DFT results

Compound; Space group; Case; Theory; Remark; Result
Al₂Ga₅As₃Sb₄; Imm2; neutral aluminum-on-arsenic antisite defect (next to 1 Al and 3 Ga), relative to the pure elements, supercell of 28 atoms; SevenNet-l3i5 (machine-learned potential); -; energy of formation 1.71 eV
(110) W₂VGeSi₅ surface; I4mm; film thickness 9.0 Å; LDA; doubtful: it includes the strain energy of another functional's geometry; surface energy σ 2.57 J/m2